First-principles data

compound; space group; theory; speed of sound (shear waves, polycrystal) [km s⁻¹]; Debye temperature (elastic) [K]
Zr5Al; Cmmm; DFT-PBEsol; 2.368; 286.9